Computed values

diamond cubic silicon [Fd3̄m], substitutional zinc impurity, net spin 2 μB at charge 0 and 1 μB at charge -1; HISS (remark: the spin is unsure; such values missed their lab check); full width at half maximum of the emission band at 0 K for electron capture at charge 0 0.17 eV; luminescence band width at 0 K for capture of a hole by the defect with charge -1 0.12 eV